First-principles data

[r²SCAN] ordered K₀.₅Na₀.₅RuO₃ (#15), (001) slab, film 13.7 angstroms in thickness (remark: not the ground state; doubtful): ionization potential = 4.65 eV
[HSE06] PdIn (Pm-3m), Ta substituting for In, 1 in 16: density of states within about 0.4 eV of the Fermi level = 0.347 states/eV per atom
[r²SCAN] PdAu₄In, (100)-oriented film, thickness ≈ 9 Å, indices referred to the ordered cell, Ni substituted for the outermost Au (remark: doubtful): density of states within about 0.2 eV of the Fermi level = 0.778 states/eV per atom
[PET-OMat-S (machine-learned potential)] Sc₂Ni₆Si (#164): lowest optical phonon at the zone centre (negative if imaginary) = 120.8 cm⁻¹
[HSE06] NaZnAsO₄ (#82), (100) slab, film 10.2 angstroms in thickness: calculated smallest direct gap = 4.433 eV
[TM] Sc₂HfSiO₇ (#8), neutral Hf vacancy (V_Hf), 44-atom cell, chemical potentials of the pure elements (remark: doubtful: it includes the strain energy of another functional's geometry): formation energy = 16.26 eV
[HSE06] Sr₆RhGa₂ (#189), (101̄0) slab, film 15.3 angstroms in thickness: work function = 2.42 eV
[r²SCAN+rVV10] Hf₂SnS₃Se₃ (#156), substitutional Al on the Sn site (Al_Sn), 1-in-4 replacement: substitution energy = -0.58 eV
[MS0] SrMg₃SnN₄ (#8), neutral N vacancy (V_N) (site 3 of 4), 27-atom cell, chemical potentials of the pure elements (remark: doubtful: it includes the strain energy of another functional's geometry): formation energy = 2.97 eV
[r²SCAN+rVV10] W₂As₃ (#12), substitutional Li on the W site (Li_W) (6-fold site), 1-in-12 replacement (remark: doubtful: it includes the strain energy of another functional's geometry): substitution energy = 0.39 eV
[r²SCAN] YbCu₂ (#194), substitutional Mn on the Cu site (Mn_Cu) (site 1 of 2), 1-in-24 replacement: largest spin moment on one atom = 3.794 μB
[PBEsol] HfNi2Si2 (P4/nmm), Zr substituting for Hf, 1 in 8: density of states within about 0.4 eV of the Fermi level = 0.459 states/eV per atom
[r²SCAN] Hf2VC3 (P-3m1), (10-10) surface, 8.2 Å film: surface energy = 3.14 J/m²
[r²SCAN+D4] ordered CdS₀.₇₅Se₀.₂₅ (#156), neutral Cd vacancy (V_Cd) (site 3 of 4), 32-atom cell, chemical potentials of the pure elements (remark: doubtful: it includes the strain energy of another functional's geometry): formation energy = 4.40 eV
[OFR2] Ru5PdGa5Pb (P1), far pair (remark: doubtful: it includes the strain energy of another functional's geometry): interaction energy of the pair (negative for attraction) = -0.067 eV
[LDA] Mn₂Ge, (101̄0)-oriented film, ~14 Å thick, outermost Mn replaced by Ni: net magnetic moment = 1.06 μB per atom